Formula & System & Functional & Remark & Result \\
\hline
α-cristobalite SiO₂(101) with a single-silanol surface concentration of 4.9 × 10¹⁴ cm⁻² & reaction O-W(NtBu)2(NMe2)* + H2O + H2O → O-W(NtBu)2(OH)* + HNMe2 + H2O (co-reactant's ligand exchange; following O-H* + W(NtBu)2(NMe2)2 → O-W(NtBu)2(NMe2)* + HNMe2; the grafted W is bonded to one O of the surface), 1.63 nm² surface cell & transition-state theory on r2SCAN+rVV10 & this method missed its lab check on barriers; the products lie above the transition state & log10(k/s⁻¹) from the adsorbed state at 100 °C 7.8; log10(k/s⁻¹) from the adsorbed state at 200 °C 8.1; log10(k/s⁻¹) from the adsorbed state at 300 °C 8.3; log10(k/s⁻¹) from the adsorbed state at 400 °C 8.4 \\
TiN(111), with a full layer of NH in the places of the next N & reaction N-H* + ZnEt2 → N-ZnEt* + C2H6 (first ligand exchange), 0.93 nm² cell & transition-state theory on rev-vdW-DF2//r2SCAN+rVV10 & r2SCAN+rVV10 missed its lab check on barriers & log10(k/s⁻¹) from the adsorbed state at 100 °C 2.9; log10(k/s⁻¹) from the adsorbed state at 200 °C 4.9; log10(k/s⁻¹) from the adsorbed state at 300 °C 6.1; log10(k/s⁻¹) from the adsorbed state at 400 °C 7.0 \\
Si(100)-2×1 saturated with coadsorbed NH₂ and H (one pair per dimer, all NH₂ on one side of the row) & reaction N-H* + ZrCp(NMe2)3 → N-Zr(C5H5)(NMe2)2* + HNMe2 (first ligand exchange), 1.18 nm² surface cell & transition-state theory on HSE06-D3(BJ)//r2SCAN+rVV10 & r2SCAN+rVV10 missed its lab check on barriers & log10(k/s⁻¹) from the adsorbed state at 100 °C 6.1; log10(k/s⁻¹) from the adsorbed state at 200 °C 7.2; log10(k/s⁻¹) from the adsorbed state at 300 °C 8.0; log10(k/s⁻¹) from the adsorbed state at 400 °C 8.5 \\
β-Si3N4(0001) with 6.0 NH2 and 6.0 NH per nm² & reaction N-H* + ZnMe2 → N-ZnMe* + CH4 (first ligand exchange), 1.50 nm² cell & transition-state theory on HSE06-D3(BJ)//r2SCAN+rVV10 with a ωB97M-V cluster correction & r2SCAN+rVV10 missed its lab check on barriers & log10(k/s⁻¹) from the adsorbed state at 300 °C 0.2; log10(k/s⁻¹) from the adsorbed state at 400 °C 2.0 \\
α-AlF3(01-12) at its fivefold site & ligand transfer F* + Zn(C2H5)2 → C2H5* + ZnF(C2H5), which hands C2H5 to a top Al atom (originally bonded to 5 F), 1.92 nm² cell & transition-state theory on rev-vdW-DF2//r2SCAN+rVV10 & r2SCAN+rVV10 missed its lab check on barriers; a lower path may exist; the products lie above the transition state & log10(k/s⁻¹) from the adsorbed state at 150 °C 4.3; log10(k/s⁻¹) from the adsorbed state at 250 °C 5.8; log10(k/s⁻¹) from the adsorbed state at 350 °C 6.8 \\
otherwise clean Si₀.₅Ge₀.₅(001)-(2×1) coherently strained to Si (−2.0% strain) & reaction AsH* → As* + H* (decomposition of an adsorbed fragment; the group's H moves to a surface Si atom that is two bonds from its site) bridging the two atoms of one dimer (Si and Si), surface cell area 2.36 nm² & transition-state theory on rev-vdW-DF2//r2SCAN+rVV10 & r2SCAN+rVV10 missed its lab check on barriers; one random arrangement of the alloy & log10 of k in 1/s for the activated step at a temperature of 400 °C 9.1; log10 of k in 1/s for the activated step at a temperature of 600 °C 10.0; log10 of k in 1/s for the activated step at a temperature of 800 °C 10.5; log10 of k in 1/s for the activated step at a temperature of 1000 °C 10.9 \\
(110) surface of tantalum carrying 4.9 Cl per nm² on the terrace & etch step *TaOCl + *Cl → TaOCl2(g) (the Ta is an adatom, and takes Cl from the terrace), surface unit cell of 1.23 nm² & transition-state theory on rev-vdW-DF2//r2SCAN+rVV10 & not checked against measurements; the products lie above the transition state & log10 of the rate constant of the barrier-crossing step at 25 °C, with k in s⁻¹ 4.3; log10 of the rate constant of the barrier-crossing step at 250 °C, with k in s⁻¹ 7.8; log10 of the rate constant of the barrier-crossing step at 600 °C, with k in s⁻¹ 9.6 \\
(2×1)-reconstructed Ge(100) surface with one OH/H pair on every dimer and all OH on the same side of the row & etch step (*Ge)2(*GeH)Ge(OH) + HCl(g) → (*Ge)2GeCl(OH) + *GeH2 (HCl breaking the Ge-Ge dimer bond), at the Ge that loses its 2.51 Å bond, starting from O at 1.80 Å and Ge at 2.44, 2.45, 2.51 Å, 1.28 nm² surface cell & transition-state theory on HSE06-D3(BJ)//r2SCAN+rVV10 & r2SCAN+rVV10 missed its lab check on barriers; a higher saddle may lie on the way; a lower path may exist; a proton is already shared or passed in the adsorbed state & log10(k/s⁻¹) for barrier crossing from the adsorbed state at 25 °C -14.5; log10(k/s⁻¹) for barrier crossing from the adsorbed state at 250 °C -2.5; log10(k/s⁻¹) for barrier crossing from the adsorbed state at 600 °C 4.0 \\